ordered Zr0.5Ti0.5As in P-3m1, (11-20)-oriented surface, 7.4 Å thick film by SevenNet-l3i5 (machine-learned potential) → surface energy per unit area 1.2 J/m²
AgCu8 in R-3, (10-11)-oriented surface, 15.1 Å thick film by HSE06 (remark: doubtful: it includes the strain energy of another functional's geometry) → surface energy per unit area 1.5 J/m²